DFT results

We ran detailed balance with unit sticking on rev-vdW-DF2 on Al(Me-amd)I2 adsorbed on Al-terminated θ-CuAl2(001) (Me-amd: N,N'-dimethylacetamidinate) (remark: this method missed its lab check on binding energies) and found that its common logarithm of the desorption rate coefficient k$_{des}$ in s⁻¹ at 200 °C is -0.4. We ran detailed balance with unit sticking on optB88-vdW//rev-vdW-DF2 on AlClF2 adsorbed on Al-terminated Ni2Al3(10-11) (remark: the same calculation in rev-vdW-DF2 missed its lab check on binding energies) and found that its common logarithm of the desorption rate coefficient k$_{des}$ in s⁻¹ at 200 °C is -10.8, its common logarithm of the desorption rate coefficient k$_{des}$ in s⁻¹ at 300 °C is -5.9 and its common logarithm of the desorption rate coefficient k$_{des}$ in s⁻¹ at 400 °C is -2.6. We ran detailed balance with unit sticking on rev-vdW-DF2 on Ni(iPr-amd)2 adsorbed on Ni/Si-terminated NiSi(010) (axes b < a < c) (iPr-amd: N,N'-diisopropylacetamidinate) (remark: this method missed its lab check on binding energies; the surface itself rearranges) and found that its common logarithm of the desorption rate coefficient k$_{des}$ in s⁻¹ at 200 °C is -16.6, its common logarithm of the desorption rate coefficient k$_{des}$ in s⁻¹ at 300 °C is -9.9 and its common logarithm of the desorption rate coefficient k$_{des}$ in s⁻¹ at 400 °C is -5.2. We ran detailed balance with unit sticking on optB88-vdW//rev-vdW-DF2 on CHCCHCO adsorbed on Rh(100) (remark: the same calculation in rev-vdW-DF2 missed its lab check on binding energies) and found that its common logarithm of the desorption rate coefficient k$_{des}$ in s⁻¹ at 200 °C is -26.5, its common logarithm of the desorption rate coefficient k$_{des}$ in s⁻¹ at 300 °C is -18.5 and its common logarithm of the desorption rate coefficient k$_{des}$ in s⁻¹ at 400 °C is -12.9. We ran detailed balance with unit sticking on rev-vdW-DF2 on Cu(Me-amd) adsorbed on Al/Cu-terminated η2-CuAl(001) (axes b < c < a) (Me-amd: N,N'-dimethylacetamidinate) (remark: this method missed its lab check on binding energies) and found that its common logarithm of the desorption rate coefficient k$_{des}$ in s⁻¹ at 200 °C is -26.9, its common logarithm of the desorption rate coefficient k$_{des}$ in s⁻¹ at 300 °C is -18.8 and its common logarithm of the desorption rate coefficient k$_{des}$ in s⁻¹ at 400 °C is -13.1. When Al(C$_2$H$_5$)Br$_2$ at Al-terminated ZrAl$_3$(110) (D0₂₃ phase) is calculated with detailed balance with unit sticking on r2SCAN+rVV10//rev-vdW-DF2 (remark: the same calculation in rev-vdW-DF2 missed its lab check on binding energies), the common logarithm of the desorption rate coefficient k$_{des}$ in s⁻¹ at 200 °C is -5.0, the common logarithm of the desorption rate coefficient k$_{des}$ in s⁻¹ at 300 °C is -1.1 and the common logarithm of the desorption rate coefficient k$_{des}$ in s⁻¹ at 400 °C is 1.6.